Simulation summary

Nb3Mo3GaGe [R3], keeping the Nb3Mo3SnGe lattice by r2SCAN meta-GGA => bulk modulus B0 176 GPa
Nb3Ru4Cu [I4/mmm] by PET-OMat-S (machine-learned potential) => bulk modulus B0 217 GPa
ScSiO [R-3m] by HSE06 hybrid DFT => bulk modulus B0 124 GPa
Ni3In2Sn3 [R-3m] by HSE06 hybrid DFT => bulk modulus B0 81 GPa
ordered AlP0.5As0.5 [Pmn2_1] by MACE-MPA-0 (machine-learned potential) => bulk modulus B0 87 GPa
Zr2V4TaMoGe4 [I4mm] by DFT (PBEsol) => bulk modulus B0 184 GPa
MnIr8 [I4/mmm] by DFT (PBEsol) => bulk modulus B0 356 GPa
TaFe2P2 [P-3m1] by SevenNet-l3i5 (machine-learned potential) => bulk modulus B0 215 GPa
Co3Pt5 [P4/mmm] by DFT (PBEsol) => bulk modulus B0 261 GPa
Ti5Co4Ag [P4/mmm] by SevenNet-0 (machine-learned potential) => bulk modulus B0 146 GPa
KTl3I4 [Cmmm] by DFT-LDA => bulk modulus B0 21 GPa
Pd6Cu2B [Fm-3m], keeping the Pd6Ag2B lattice by MACE-MPA-0 (machine-learned potential) => bulk modulus B0 96 GPa